Calculated properties

PbHfO3 in R3m
functional: GGA-PBE
ρ<sub>calc</sub>: 9.861 g/cm^3
average nearest-neighbor distance: 2.128 Å
lattice parameter a: 5.879 Å
cell length c: 7.319 Å
avg. NN distance at the Hf site (6 neighbors): 2.100 Å